Al₂O₃ (amorphous, 7.2 surface F per nm²), surface Al atom (bonded to F and 4 O, and to S of the adsorbate; 1.7 Å below the adsorbate-free surface's top heavy atom) beside intact adsorbed EtSH, coverage 0.90 per nm² / r2SCAN ΔSCF on r2SCAN+rVV10 geometries (remark: its lab check passed, but had no case like this; one small patch, and a learned potential made the glass; the surface is metastable, as it has a lower form; its calibration, in a metal, may not carry over; a bond of the surface opens) / core-level Al 2p3/2 binding energy (from the vacuum level of the adsorbate-free surface, calibrated to one measured line): 81.58 eV